Calculated properties

According to HSE06, Ca on Al's site in α-Al2O3 in R-3c (charge -1) has a distance from Ca to O (the 3 nearest O) of 2.06 Å, a stretching force constant between Ca and O (the 3 nearest O) of 12.2 eV/Å², a distance from Ca to O (the 4th to 6th nearest O) of 2.28 Å and a stretching force constant between Ca and O (the 4th to 6th nearest O) of 3.5 eV/Å².
At the PBEsol level, a Ca dopant on an In site (CaIn) in bixbyite In2O3 in Ia-3, no. 206 (In(C2) site, q = -1) shows a distance from Ca to O (the 2 nearest O) of 2.24 Å, a stretching force constant between Ca and O (the 2 nearest O) of 4.2 eV/Å², a distance from Ca to O (the 3rd to 4th nearest O) of 2.31 Å, a stretching force constant between Ca and O (the 3rd to 4th nearest O) of 2.9 eV/Å², a distance from Ca to O (the 5th to 6th nearest O) of 2.35 Å and a stretching force constant between Ca and O (the 5th to 6th nearest O) of 2.2 eV/Å².